Mo2Rh3Co3 (space group P-6m2) | SOGGA | density of states N(E) averaged over approximately E$_F$ ± 0.4 eV 0.872 states/eV per atom | spin polarization P close to the Fermi level -3.27 % | highest spin magnetic moment among all atomic sites 0.718 μB